Simulation summary

At the RPBE//rev-vdW-DF2 level, RhO(CH₂CHCHCH₂)* dissociation to Rh(CH₂CHCHCH₂)* + O* at the (100) surface of rhodium (remark: this method puts whole depositions too far uphill) shows a ΔE of reaction with adsorbates at infinite separation of -0.18 eV. According to DD-r2SCAN, Au on Si's site next to interstitial C in diamond cubic Si [Fd-3m] (net spin 2 μB at charge +1 and 1 μB at charge 0) (remark: the same atoms are lower as another defect; the spin is unsure) has a mass-weighted atomic displacement between the relaxed +1 and 0 charge states of 1.41 amu^½ Å and a peak atomic displacement for the +1/0 charge-state pair of 0.09 angstrom.